DFT results

| Crystal | Space group | Functional | Volume [Å³/atom] |
|---|---|---|---|
| Ge2 Ta2 W1 | P4/mbm | DFT-PBEsol | 15.9 |